With r2SCAN+rVV10, we obtain for the reaction NH2* + H* → NH3(g) (recombinative desorption) at two neighbouring top atoms (In-NH2 and In-H) on H-terminated InN(0001) apart from the reaction site (H on 3 of every 4 surface atoms, 1.30 nm² slab cell) (remark: the surface rearranged as it relaxed) a N-H distance at the transition state (a bond that the reaction forms) of 1.69 Å, a In-H distance at the transition state (a bond that the reaction breaks) of 1.86 Å, a In-N distance at the transition state (a bond that the reaction breaks) of 3.91 Å and a lower bound on the transition state's imaginary frequency of 944 cm-1.